First-principles data

At the r2SCAN level, cubic ordered NiSn0.5Ge1.5 [Pn-3m, cubic] (remark: doubtful) shows a density of states within about 0.4 eV of the Fermi energy of 0.333 states/eV per atom.

At the LDA level, orthorhombic ordered W2Al0.5Ga0.5 [Cmmm, orthorhombic] (remark: doubtful: the average over energy may be far from the value at the Fermi level itself, and can even change the other way) shows a density of states within about 0.4 eV of the Fermi energy of 0.651 states/eV per atom.

At the optB86b-vdW level, Y3Co2Pd [P4/mmm] shows a density of states within about 0.4 eV of the Fermi energy of 0.624 states/eV per atom, a degree of spin polarisation around EF of -4.46 % and a maximum local spin moment of 0.870 Bohr magnetons.

According to HSE12s, orthorhombic ScMnNiRh [Pmmm, orthorhombic] has a density of states within about 0.4 eV of the Fermi energy of 0.172 states/eV per atom, a degree of spin polarisation around EF of 37.50 %, a frequency of the highest optical mode at Γ in the computed cell of 294.4 1/cm and a maximum local spin moment of 4.353 Bohr magnetons.